Computed values

HgZnSTe (space group #156) was studied in r²SCAN, where its lattice parameter a equals 4.243 angstrom and its unit-cell edge length c equals 21.04 angstrom.
Within r²SCAN, Ga3PAs2 (space group Pm) is found to have a lattice parameter a of 6.849 angstrom, a b-axis length of 3.956 angstrom and a unit-cell edge length c of 9.686 angstrom.
Within r²SCAN, Ga substituting for In in CuAu-ordered CuInS2 (space group P-4m2) (1 in 8) is found to have a lattice parameter a of 3.907 angstrom, a unit-cell edge length c of 5.468 angstrom, a ⟨d⟩ from the doped site to its 4 NNs of 2.316 angstrom and a per-atom volume change ΔV/V<sub>0</sub> of -1.645 %.
A N-on-O substitution (N<sub>O</sub>) (3-fold site) in AgPd<sub>2</sub>AuO<sub>4</sub> (space group #10) (1 out of 12) was studied in r²SCAN, where its lattice parameter a equals 6.314 angstrom, its b-axis length equals 3.036 angstrom, its unit-cell edge length c equals 6.361 angstrom, its ⟨d⟩ from the doped site to its 3 NNs equals 1.953 angstrom and its per-atom volume change ΔV/V<sub>0</sub> equals 0.160 %.